Calculated properties

W$_{2}$Mo$_{2}$Se$_{7}$Te (#6) (+0.75% (100) biaxial strain) was studied in GFN1-xTB (tight binding) (remark: doubtful: it relaxed to a cell whose proportions differ from the given one's by over 8%), where its hole mass (harmonic mean over directions) equals 0.524 m_e, its energy relative to the unstrained cell equals 1.163 meV/atom and its mean in-plane stress, positive in tension equals 1.249 GPa.